pristine (001) facet of m-HfO2, surface O atom (bonded to 2 Hf, and to Al of the adsorbate; 0.1 Å above the adsorbate-free surface's top heavy atom) beside reacted AlCl3 (split into AlCl2 (on Hf and O) and Cl (on Hf)), coverage = 0.95/nm2 by r2SCAN on r2SCAN+rVV10 geometries (remark: the surface is metastable, as it has a lower form; other products may be lower) -> atoms-in-molecules (AIM) charge on O in the ground state -1.44 e, Bader charge on core-ionised O, counting the hole's positive charge -0.85 e
hydroxylated hexagonal La2O3(0001) (10.0 OH/nm²), O atom (in CHO2; bonded to C; accepting an H bond from O) of reacted HCOOH (split into CHO2 (on La) and H (on O)), coverage = 0.83/nm2 by r2SCAN on r2SCAN+rVV10 geometries (remark: one of several forms of this termination; the surface is metastable, as it has a lower form; other products may be lower; a little less sure, as it converged slowly) -> Bader charge on core-ionised O, counting the hole's positive charge -0.69 e, core-hole-induced increase in the adsorbate's Bader electron count (overestimates CT) 0.14